Calculated properties

formula; symmetry; lab value; method; result
BaK₂MnO₉Ru₂; R3̄m; -; r2SCAN+U; "theoretical density 5.04 g cm⁻³; decomposition energy ΔEd (compound minus competing phases) 2 meV/atom"
Ni4PdPt; P4/mmm; -; r²SCAN; "theoretical density 12.13 g cm⁻³; decomposition energy ΔEd (compound minus competing phases) 24 meV/atom; cohesive energy 4.77 eV/atom; electronic density of states at the Fermi level N(EF) 1.26 per eV per atom"
AlCo₂Fe₂; R3̄m; -; r²SCAN; "theoretical density 7.34 g cm⁻³; decomposition energy ΔEd (compound minus competing phases) 40 meV/atom; cohesive energy 4.76 eV/atom; electronic density of states at the Fermi level N(EF) 0.41 per eV per atom"
KBiP2S6; P21; -; r²SCAN; "theoretical density 3.32 g cm⁻³; decomposition energy ΔEd (compound minus competing phases) -28 meV/atom; cohesive energy 3.39 eV/atom"
Bi₃S₃Se₃Y; C2/m; -; r2SCAN+rVV10; "theoretical density 6.28 g cm⁻³; decomposition energy ΔEd (compound minus competing phases) 29 meV/atom; cohesive energy 3.84 eV/atom"
BNbNi; Cmcm; -; r²SCAN; "theoretical density 8.11 g cm⁻³; decomposition energy ΔEd (compound minus competing phases) 27 meV/atom; cohesive energy 6.35 eV/atom; electronic density of states at the Fermi level N(EF) 0.41 per eV per atom"
Pt8Si3; I4/mmm; -; r²SCAN; "theoretical density 15.64 g cm⁻³; cohesive energy 6.05 eV/atom; electronic density of states at the Fermi level N(EF) 0.32 per eV per atom"
CsILaTe₂; P3̄m1; -; r2SCAN+rVV10; "theoretical density 4.72 g cm⁻³; cohesive energy 3.73 eV/atom"
BrClIr₂S₂; Pmm2; -; r2SCAN+rVV10; "theoretical density 7.48 g cm⁻³; decomposition energy ΔEd (compound minus competing phases) 22 meV/atom; cohesive energy 4.55 eV/atom"
B₂H₇Li; Fdd2; -; GGA-PBE; "theoretical density 0.48 g cm⁻³; cohesive energy 3.20 eV/atom"
BiCl₆CsHg₂; Pc; -; r2SCAN+rVV10; "theoretical density 5.29 g cm⁻³; decomposition energy ΔEd (compound minus competing phases) 26 meV/atom; cohesive energy 2.54 eV/atom"
AuBiLi₂; P6₃/mmc; -; r²SCAN; "theoretical density 8.02 g cm⁻³; decomposition energy ΔEd (compound minus competing phases) 63 meV/atom; cohesive energy 2.65 eV/atom; electronic density of states at the Fermi level N(EF) 0.06 per eV per atom"
HLi₃S; P6₃/mmc; -; GGA-PBE; "theoretical density 1.29 g cm⁻³; decomposition energy ΔEd (compound minus competing phases) 55 meV/atom; cohesive energy 2.96 eV/atom"
rock-salt LuSe; Fm3̄m; -; r²SCAN; "theoretical density 9.57 g cm⁻³; cohesive energy 5.19 eV/atom; electronic density of states at the Fermi level N(EF) 0.46 per eV per atom"
Br₂Cl₂Fr₂Pd; Cmce; -; r2SCAN+rVV10; "theoretical density 5.35 g cm⁻³; decomposition energy ΔEd (compound minus competing phases) 5 meV/atom"
LaPtSb; F4̄3m; -; r²SCAN; "theoretical density 9.47 g cm⁻³; decomposition energy ΔEd (compound minus competing phases) 43 meV/atom; cohesive energy 5.35 eV/atom"
CsNb₂O₈S₂Sr₂Ta; P4/mmm; -; GGA-PBE; "theoretical density 5.20 g cm⁻³; decomposition energy ΔEd (compound minus competing phases) 58 meV/atom; cohesive energy 6.10 eV/atom"
PbPd₂Y₂; P4/mbm; -; GGA-PBE; "theoretical density 8.68 g cm⁻³; decomposition energy ΔEd (compound minus competing phases) -39 meV/atom; cohesive energy 4.59 eV/atom; electronic density of states at the Fermi level N(EF) 0.57 per eV per atom"
β-As₂Te₃; R3̄m; As2Te3 (monoclinic, C2/m): density = 6.25 g/cm³; r2SCAN+D4; "theoretical density 6.20 g cm⁻³; decomposition energy ΔEd (compound minus competing phases) 19 meV/atom"
Fe₃O₁₂Ti₅; P1; -; r2SCAN+U; "theoretical density 4.67 g cm⁻³; decomposition energy ΔEd (compound minus competing phases) 54 meV/atom"
Ag₂F₈Ti; P1̄; -; r2SCAN+U; theoretical density 3.61 g cm⁻³
N₂O₂PTa; C2/c; -; r2SCAN+rVV10; "theoretical density 7.45 g cm⁻³; cohesive energy 6.36 eV/atom"
CaCl₅CsZn; P1̄; -; r2SCAN+rVV10; "theoretical density 3.09 g cm⁻³; decomposition energy ΔEd (compound minus competing phases) -1 meV/atom; cohesive energy 3.62 eV/atom"
H₄MnO₄; Pc; -; r2SCAN+rVV10; "theoretical density 3.24 g cm⁻³; decomposition energy ΔEd (compound minus competing phases) 74 meV/atom; cohesive energy 4.02 eV/atom"
Hf8Fe11Co4Zn; C2/m; -; r²SCAN; "theoretical density 11.27 g cm⁻³; decomposition energy ΔEd (compound minus competing phases) 35 meV/atom; cohesive energy 5.36 eV/atom; electronic density of states at the Fermi level N(EF) 0.51 per eV per atom"
AlCuK₂P₂; Ibam; -; GGA-PBE; "theoretical density 2.85 g cm⁻³; decomposition energy ΔEd (compound minus competing phases) 34 meV/atom; cohesive energy 3.07 eV/atom"
Be₂F₁₃Hg₂V₂; P1̄; -; r2SCAN+U; "theoretical density 2.33 g cm⁻³; decomposition energy ΔEd (compound minus competing phases) 36 meV/atom"
LuO₄Ta; P2₁2₁2; LuO4Ta (phase not stated): density = 9.75 g/cm³; r²SCAN; "theoretical density 9.24 g cm⁻³; cohesive energy 7.33 eV/atom"
Hf3N3SeCl; R-3m; -; r2SCAN+rVV10; "theoretical density 9.20 g cm⁻³; decomposition energy ΔEd (compound minus competing phases) 1 meV/atom; cohesive energy 6.85 eV/atom"
H₃MoO₃; P1; -; r2SCAN+rVV10; "theoretical density 4.39 g cm⁻³; decomposition energy ΔEd (compound minus competing phases) 59 meV/atom; cohesive energy 4.40 eV/atom"
Fe₂W; Fd3̄m; -; GGA-PBE; "theoretical density 13.27 g cm⁻³; decomposition energy ΔEd (compound minus competing phases) 24 meV/atom; cohesive energy 6.09 eV/atom; electronic density of states at the Fermi level N(EF) 1.30 per eV per atom"
B₂BaO₄; P2₁/c; B2BaO4 (β, R3c): density = 3.85 g/cm³ (calculated from X-ray cell, X-ray diffraction); r²SCAN; "theoretical density 4.39 g cm⁻³; decomposition energy ΔEd (compound minus competing phases) -24 meV/atom; cohesive energy 6.59 eV/atom"